When BiSc8SbTe6 (Fmm2) (under uniaxial strain of +2% in the [010] direction, other dimensions fixed) is calculated with r2SCAN, the DOS within ~0.4 eV of EF is 0.644 states/eV per atom, the strain energy is 3.759 meV/atom and the σ (uniaxial, tension positive) is 2.162 GPa.

We ran r2SCAN on Pd3AuIn5Sn3 (Cm) and found that its DOS within ~0.4 eV of EF is 0.334 states/eV per atom.

When Pt3O8 (R-3) ((0001) biaxial strain, ε = +1%) is calculated with LDA, the DOS within ~0.4 eV of EF is 0.623 states/eV per atom, the strain energy is 2.270 meV/atom and the mean in-plane stress σ∥ (positive = tensile) is 3.116 GPa.

When Y6AsBi3Sb2 (C2) is calculated with vdW-DF-C09, the DOS within ~0.4 eV of EF is 0.173 states/eV per atom.

We ran r²SCAN+SOC on AuCu5Co4Hf6 (Amm2) and found that its DOS within ~0.4 eV of EF is 0.672 states/eV per atom.

When Nb3V3Ge2Si (P-62m) (nonmagnetic calculation) is calculated with r2SCAN, the DOS within ~0.4 eV of EF is 0.997 states/eV per atom and the ΔE with respect to the FM-initialized state is 174.6 meV per V atom.

We ran LDA on Ti10ON (P-1) (under uniaxial strain of +2% in the [001] direction, other dimensions fixed) and found that its DOS within ~0.4 eV of EF is 0.944 states/eV per atom.

We ran r2SCAN on NiCr4InSe8 (F-43m) (remark: doubtful: the run may have ended in a false, metastable or unconverged electronic or spin state) and found that its DOS within ~0.4 eV of EF is 0.307 states/eV per atom.

We ran BEEF-vdW on NiIr4 (C2/m) (at a pressure of 8 GPa) and found that its DOS within ~0.4 eV of EF is 1.112 states/eV per atom.

We ran revTPSS on Cu4CdCaO6 (Pmm2) ((001) biaxial strain, ε = +0.5%) and found that its DOS within ~0.4 eV of EF is 0.294 states/eV per atom.

When CuPt12Re3 (P4/mmm) (applied [001]–[100] shear of +3%) is calculated with r2SCAN, the DOS within ~0.4 eV of EF is 1.103 states/eV per atom, the strain energy is 5.259 meV/atom and the shear stress τ is 3.786 GPa.

We ran HSE06 on InCoHf2 (P4/mmm) (magnetic moments reversed on every other (110) plane) and found that its DOS within ~0.4 eV of EF is 0.633 states/eV per atom and its maximum local spin moment is 1.706 μ_B.

We ran LDA on GeAs2S2Te2 (Pmm2) (same cell size and shape as GeSb2S2Te2) and found that its DOS within ~0.4 eV of EF is 0.321 states/eV per atom.

We ran PBEsol on TiNbSi4 (C2/m) (+1.5% biaxial strain in the (001) plane) and found that its DOS within ~0.4 eV of EF is 0.433 states/eV per atom, its strain energy is 4.735 meV/atom and its mean in-plane stress σ∥ (positive = tensile) is 3.562 GPa.

We ran r²SCAN+SOC on MgCd2Sc6Al3 (C2/m) (on the lattice of MgCd2Sc6In3) and found that its DOS within ~0.4 eV of EF is 0.684 states/eV per atom.

When C20H16Br4FeS8Se8 (P-1) (uniaxial strain ε = +0.5% along [010]) is calculated with SOGGA, the DOS within ~0.4 eV of EF is 0.128 states/eV per atom, the spin polarization near the Fermi level is -43.60 % and the maximum local spin moment is 3.610 μ_B.